First-principles data

At the r²SCAN level, Pt solute at the Ru(0001)∥bcc-Ta(110) CSL interface (minimum-energy site, one solute / 0.76 nm², 6:5 surface supercell match, θ = 19.5°, Ta strains 0.2% and -1.8%) (remark: an idealized interface, with no sites tried inside the Ta) shows a shortest Pt–Ru interatomic distance involving the solute of 2.66 Å, a shortest Pt–Ta interatomic distance involving the solute of 2.67 Å, a QTAIM charge of the Pt solute of -0.92 e and a Pt solute Voronoi volume of 14.8 Å3.